[r2SCAN meta-GGA] monoclinic SrPO3F [P21/c], temperature: 300 K: median MFP of heat-carrying phonons = 11 nm, median group velocity vg of the heat carriers = 2.4 km s⁻¹, median heat-carrier lifetime = 4.0 ps
[r2SCAN+U] monoclinic Mg2Ta2VO8 [C2/c], temperature: 600 K: median MFP of heat-carrying phonons = 20 nm, median group velocity vg of the heat carriers = 2.8 km s⁻¹, median heat-carrier lifetime = 6.8 ps